Computed values

reaction Al(CH3CH(CH2)CH3)3Cl* → Al(CH3CH(CH2)CH3)2Cl* + CH3CH(CH2)CH3* on Al-terminated γ-TiAl(110) by optB88-vdW//rev-vdW-DF2 (remark: the same calculation in rev-vdW-DF2 missed its lab check; only an estimate, as no saddle converged) => activation barrier relative to the adsorbed reactant 0.35 eV